According to r²SCAN, Li1 Mo16 O56 Tc1 Zn6 (P1) has a formation energy per atom of -1.95 eV/atom.

According to r2SCAN+rVV10, Fe2 Mn1 Nb1 Sn8 (P422) has a formation energy per atom of 0.02 eV/atom.

At the r²SCAN level, Li1 O3 Re1 (P2/c) shows a B_0 of 146 GPa.

At the r2SCAN+U level, Cr2 Cu3 Ir1 O6 (C2/m) shows a formation energy per atom of -1.38 eV/atom.